With r²SCAN, we obtain for magnesium sulphide in Pmmn an electron effective mass along b of 0.30 m₀, an electron effective mass along a of 0.32 m₀ and an electron effective mass along c of 0.33 m₀.
Calculations on Cs1 H6 Li1 Zn2 in C2/c with r²SCAN yield an electron effective mass along c of 0.27 m₀, an electron effective mass along b of 0.84 m₀ and a m_e* (⊥ bc) of 0.91 m₀.
Calculations on Cd1 Hg1 Se2 in Cm with r2SCAN+rVV10 yield an electron effective mass along b of 0.033 m₀, an electron effective mass m_e* at 6° from the (001) normal of 0.034 m₀ and an electron effective mass along a direction 6° from [100] of 0.037 m₀.
Calculations on Cs2 Ge1 S3 in C2/m with r2SCAN+rVV10 yield an electron effective mass along a direction 21° from [101] of 1.3 m₀, an electron effective mass along b of 2.9 m₀ and an effective mass of electrons in the [10−1] direction of 3.7 m₀.
With r2SCAN+rVV10, we obtain for As1 P3 in Cm an electron effective mass along b of 0.20 m₀, an electron effective mass at 2° from the c axis of 0.23 m₀ and a conduction-band effective mass 2° off the bc-plane normal of 0.54 m₀.
With r2SCAN+rVV10, we obtain for Mo3 Se4 Te2 in P-6m2 an in-plane (ab) electron effective mass of 0.50 m₀.
With r2SCAN+rVV10, we obtain for Rb2Na2CeS4 in C2/m an electron effective mass along b of 26 m₀.
Calculations on Cr3 F1 O12 Sr5 in P2_1 with r2SCAN+U yield an electron effective mass along a direction 20° from [100] of 6.8 m₀, an electron effective mass m_e* at 20° from the (001) normal of 7.8 m₀ and an electron effective mass along b of 9.6 m₀.
With r²SCAN, we obtain for Ba3 Cu2 O5 S2 Sc2 in I4/mmm an in-plane (ab) electron effective mass of 0.37 m₀ and an electron effective mass along c of 1.5 m₀.
Calculations on Cs1 N4 Re1 Th1 in P2_1/m with r²SCAN yield an electron effective mass along a direction 14° from [10−1] of 1.0 m₀, an electron effective mass along b of 1.1 m₀ and an electron effective mass along a direction 3° from [101] of 3.6 m₀.
With r2SCAN+U, we obtain for Ba1 F8 Mn2 Zn1 in P2/m an electron effective mass m_e* at 7° from the (001) normal of 0.51 m₀, an electron effective mass along b of 0.53 m₀ and an electron effective mass along a direction 7° from [100] of 0.57 m₀.
With r²SCAN, we obtain for LaInO3 in Imma an electron effective mass along a of 0.37 m₀, an electron effective mass along b of 0.45 m₀ and an electron effective mass along c of 0.62 m₀.
With r2SCAN+rVV10, we obtain for C8H7ClO2 in P2_1/c an electron effective mass along a direction 3° from [100] of 2.9 m₀, an electron effective mass m_e* at 3° from the (001) normal of 3.6 m₀ and an electron effective mass along b of 14 m₀.
Calculations on Cu1 La1 O3 in Pnma with r²SCAN yield an electron effective mass along a of 0.72 m₀, an electron effective mass along c of 0.96 m₀ and an electron effective mass along b of 2.3 m₀.
Calculations on zirconium(IV) chloride in P2/c with r2SCAN+rVV10 yield an electron effective mass along c of 3.1 m₀, an electron effective mass along b of 5.5 m₀ and a m_e* (⊥ bc) of 6.3 m₀.
With r²SCAN, we obtain for KCuPO4·H2O in P21/c an electron effective mass along b of 5.5 m₀ and an electron effective mass along c of 20 m₀.
Calculations on Br4 Gd3 O4 U1 in Amm2 with r2SCAN+rVV10 yield an electron effective mass along b of 27 m₀ and an electron effective mass along a of 40 m₀.
With r²SCAN, we obtain for CuGeO3 in P21/c an electron effective mass at 5° from the c axis of 7.1 m₀, an electron effective mass along b of 7.7 m₀ and a conduction-band effective mass 5° off the bc-plane normal of 20 m₀.
With r2SCAN+rVV10, we obtain for C14H14CdCl2N2O in P-1 an electron effective mass along a direction 24° from [01−1] of 6.9 m₀, an electron effective mass along a direction 16° from [111] of 19 m₀ and an electron effective mass along a direction 20° from [100] of 48 m₀.
Calculations on Cs3WF6 in P4/mnc with r2SCAN+U yield an in-plane (ab) electron effective mass of 0.45 m₀ and an electron effective mass along c of 0.49 m₀.
With r2SCAN+rVV10, we obtain for Br1 Fr1 I2 Pb1 in P4/mmm an in-plane (ab) electron effective mass of 0.14 m₀ and an electron effective mass along c of 0.94 m₀.
Calculations on Br6 Li1 Sn2 Tl1 in R3 with r2SCAN+rVV10 yield an in-plane (ab) electron effective mass of 0.71 m₀ and an electron effective mass along c of 0.79 m₀.
Calculations on Ba1 H1 In1 Pb1 in P3m1 with r2SCAN+rVV10 yield an in-plane (ab) electron effective mass of 0.025 m₀ and an electron effective mass along c of 0.37 m₀.
Calculations on Br4 Li1 Se1 in P-1 with r2SCAN+rVV10 yield an electron effective mass along a direction 14° from [100] of 0.20 m₀, an effective mass of electrons (14° from the normal to the a–c plane) of 2.4 m₀ and an electron effective mass m_e* at 8° from the (001) normal of 5.1 m₀.
Calculations on Br4 Cl4 Cr1 Li5 in Cmmm with r2SCAN+U yield an electron effective mass along a of 11 m₀ and an electron effective mass along c of 11 m₀.
Calculations on At3 Br3 Zr2 in P-62m with r2SCAN+rVV10 yield an in-plane (ab) electron effective mass of 0.97 m₀ and an electron effective mass along c of 2.9 m₀.
With r²SCAN, we obtain for Cu1 O6 Sr2 U1 in C2/m an electron effective mass along b of 36 m₀ and an electron effective mass at 5° from the c axis of 42 m₀.
Calculations on C8H6N4 in P-1 with r2SCAN+rVV10 yield an electron effective mass along a direction 2° from [100] of 5.1 m₀.
Calculations on Co1 F8 Ni3 in C222 with r2SCAN+U yield an electron effective mass along c of 20 m₀ and an electron effective mass along a of 24 m₀.
Calculations on Ca1 O4 P1 Tl1 in P2_1/m with r2SCAN+rVV10 yield an electron effective mass along b of 0.64 m₀, an electron effective mass along a direction 2° from [100] of 0.78 m₀ and an electron effective mass m_e* at 2° from the (001) normal of 1.2 m₀.
Calculations on Li2 Mg1 Pu1 Se4 in P2/m with r²SCAN yield an electron effective mass along a direction 2° from [10−1] of 4.9 m₀, an electron effective mass along b of 19 m₀ and an electron effective mass along a direction 2° from [101] of 23 m₀.
Calculations on Cr1 I6 In1 in C2 with r2SCAN+U+rVV10 yield an electron effective mass m_e* at 11° from the (001) normal of 3.7 m₀, an electron effective mass along b of 4.3 m₀ and an electron effective mass along a direction 11° from [100] of 22 m₀.